Calculated properties

Crystal	Space group	Functional	Magnetic moment [μB/atom]
intermetallic LiPdCu	P4mm, no. 99	r²SCAN	0.0
intermetallic Hf2Sn	P63/mmc, no. 194	r²SCAN	0.0
Ba5P2O2	Ima2	r²SCAN	0.0
lead titanium oxide (Pb15TiO17)	Pmm2, no. 25	r2SCAN+rVV10	0.0